DFT results

crystal  space group  case  theory  remark  result
amorphous In-Ga-Zn oxide (In:Ga:Zn = 4:2:3)  -  O atom (bonded to 2 In and 2 Zn at 1.98 to 2.13 Å), defect-free, quenched sample 4  DFT (r2SCAN)  such values missed their lab check; a learned potential made the glass  C_Q(¹⁷O) 3.12 MHz; electric field gradient asymmetry parameter 0.73
low-density a-InGaZnO$_{4}$ (ρ = 4.75 g/cm³)  -  O atom (bonded to 2 In and 1 Ga; 3.82 Å from the defect) at interstitial H (charge +1; as a hydroxyl; nearest metals Zn at 2.4 Å, In at 2.5 Å, Zn at 2.8 Å, Zn at 2.9 Å and Ga at 3.2 Å)  DFT (r2SCAN)  not checked against measurements; a learned potential made the glass; includes a lasting rearrangement of the glass; without the cell's charged background, about 0.2 eV higher per unit of positive charge; with the core hole its sign may differ  ΔE$_{B}$(O 1s, initial state) with respect to the pristine-film O average 0.11 eV; initial-state chemical shift of the O 1s XPS binding energy from the same atom's defect-free value -0.08 eV
a-HfO$_{2}$ (6.7 OH/nm²)  -  reaction [C4H9S]* + HfCp(NMe2)3 → NMe2* + [C4H9S]Hf(C5H5)(NMe2)2 (HfCp(NMe2)3 = (cyclopentadienyl)tris(dimethylamido)hafnium) at a full inhibitor layer of butanethiol (bound by BuSH + OH* → C4H9S* + H2O; 3.3 per nm²), less one molecule per cell,, lateral cell area 1.19 nm², under 10 Pa of gas  transition-state theory on r2SCAN+rVV10  not checked against measurements; from a constrained structure, not a true saddle; in the adsorbed product the ligand only bridges to the surface; one patch of a glass that a learned potential made; the constraint may raise the top; the products lie above the transition state; the separated products may be too high; with estimated vibrations  base-10 logarithm of the per-site net rate in s⁻¹ at 150 °C, assuming no competing reactions -12.6; base-10 logarithm of the per-site net rate in s⁻¹ at 250 °C, assuming no competing reactions -10.0; base-10 logarithm of the per-site net rate in s⁻¹ at 350 °C, assuming no competing reactions -8.5
RuTi  Pm-3m, no. 221  Ru-site W (WRu), rich conditions defined by equilibrium with the elemental solids or by vacancy formation energies falling to zero, other intermetallic or compound phases disregarded  DFT (r2SCAN)  not checked against measurements  solution energy of W under Ru-rich conditions, relative to bulk W 1.61 eV; solution energy of W under Ti-rich conditions, relative to bulk W -0.09 eV